Calculated properties

bare anatase TiO2(101), surface Ti atom (bonded to 5 O, and to O of the adsorbate; 0.9 Å below the adsorbate-free surface's top heavy atom; one of 2 alike) beside intact adsorbed W(CO)6, coverage 0.86 per nm² by r2SCAN on r2SCAN+rVV10 geometries (remark: less sure, as electrons probably drifted into a level that the hole pulls down) => atoms-in-molecules (AIM) charge on Ti with the core vacancy present and its charge counted 2.06 e